Calculated properties

BaPb₂F₅I [P4/nmm, No. 129], (100) surface plane, 12.0 Å film; HSE06; electron affinity χ 3.10 eV
Pt2STe3, sheet; HSE06; computed maximum gap around the Fermi energy 0.884 eV; computed occupied-unoccupied gap 0.884 eV
Ta₄Nb₄AsP₇ [Cm, No. 8], neutral Ta-on-Nb antisite defect (site 3 of 4), 32-atom cell; HSE06; DOS within ~0.4 eV of EF 0.128 states/eV per atom
HfAu₂Al [P6₃/mmc, No. 194], (101̄0) surface plane, 11.4 Å film; PBEsol; vacuum work function 4.28 eV
NiAg₂Cu₂Ir₂ [Cm, No. 8]; MACE-MPA-0 (machine-learned potential); Debye temperature from elastic constants 268.1 K
Nb2AgF12 [P-1], sheet, 2 layers; r2SCAN-L; vacuum work function 8.41 eV
R-Nb₂O₅ [C2/m, No. 12], (010) surface plane, 5.7 Å film; PBEsol; computed smallest valence-to-conduction band gap at the same k-point 2.503 eV; vs experiment: bulk Nb2O5 (orthorhombic, Pbam): band gap = 3.5 eV
Ir₂NiO₆ [P4₂/mnm, No. 136], (001) surface plane, 13.9 Å film; PBEsol; average nearest-neighbor distance ⟨dNN⟩ 1.876 Å; film thickness (nucleus to nucleus) 13.73 Å; minimum distance between any two atoms 1.749 Å
Sc₈Fe₂InGa₅ [I4/mmm, No. 139]; r2SCAN; DOS within ~0.4 eV of EF 0.406 states/eV per atom
FePd₈ [I4/mmm, No. 139], neutral vacant Pd site (next to 1 Fe and 11 Pd), 27-atom cell; PBEsol; DOS within ~0.4 eV of EF 1.098 states/eV per atom; DOS spin polarization near EF -13.21 %; maximum local spin moment 3.378 Bohr magnetons
Rb₂PtAs₂ [Cmcm, No. 63]; HLE16; computed smallest valence-to-conduction band gap at the same k-point 1.327 eV
WPt5 [Cmmm], (100) surface, 7.8 Å film; r2SCAN; surface energy per unit area 2.24 J m⁻²
W₂SeTe₃ [P6̄m2, No. 187], neutral Se-on-Te antisite defect (site 2 of 3), 48-atom cell, from the pure elements; HSE06 (remark: doubtful: it includes the strain energy of another functional's geometry); formation energy E_f -0.73 eV
HgZn₂SeTe₂ [Pm, No. 6], substitutional Cd impurity at the Zn site (site 4 of 4), 12.5% Cd; r2SCANh; computed maximum gap around the Fermi energy 0.998 eV; computed occupied-unoccupied gap 0.998 eV
Ir₂Rh [Immm, No. 71]; HSE06; computed band gap 0.00 eV
MoW₂ZrS₆Te₂ [Imm2, No. 44]; HSE06+D3(BJ); DOS within ~0.4 eV of EF 0.281 states/eV per atom
C54-TiSi₂; HSE12; DOS within ~0.4 eV of EF 0.251 states/eV per atom
Hf₃Ti₃CuTe₂ [P6̄2m, No. 189]; r2SCAN; ΔHf -0.36 eV atom⁻¹
chalcopyrite CdSnP₂ [I4̄2d, No. 122], substitutional Ta impurity at the Sn site, 1 in 8; TASK; net spin magnetisation per cell 0.999 Bohr magnetons; maximum local spin moment 0.625 Bohr magnetons
KLiSO4 [P31c]; HSE06; a-axis lattice constant 5.156 Å; c lattice constant 8.728 Å
In2Al2AsSb3 [Pm], neutral As-on-Al antisite (next to 1 As and 3 Sb), 32-atom cell; r2SCAN; mean radial displacement of the defect's first coordination shell (positive outward) 0.123 Å; largest atomic shift in the host crystal 0.234 Å
PdNiIn₂ [Fm3̄m, No. 225], neutral vacant Ni site, 32-atom cell; r2SCAN; mean radial displacement of the defect's first coordination shell (positive outward) -0.005 Å; largest atomic shift in the host crystal 0.005 Å
Sr2PtPd3Si4 [C222], Ag substituting for Pd (4-fold site), 1 in 9; PET-OMat-S (machine-learned potential); substitutional energy 1.37 eV
Ti3Si4C7 [R3m], Al substituting for Si (site 4 of 4), 25% Al; LDA (remark: doubtful); net spin magnetisation per cell 0.087 Bohr magnetons; maximum local spin moment 0.061 Bohr magnetons